First-principles data

Within r2SCAN, Ca3PtAu4 in P-6 is found to have a formation enthalpy of -0.8 eV/atom.

BiHgI$_5$ in P4/n, #85 was studied in r2SCAN+rVV10, where its formation enthalpy equals -0.4 eV/atom.

KCu$_4$P$_2$ in P6$_3$/mmc, #194 was studied in r2SCAN+rVV10, where its ρ$_{calc}$ equals 5.18 g/cm3, its energy above the lowest-energy combination of other phases equals -9 meV per atom, its cohesive energy (E$_{coh}$) equals 3.76 eV/atom and its DOS at E$_F$ equals 0.23 per eV per atom.

Cs$_4$Sn$_2$Te$_7$ in C2/c, #15 was studied in r2SCAN+rVV10, where its magnetic moment equals 0.0 μB/atom.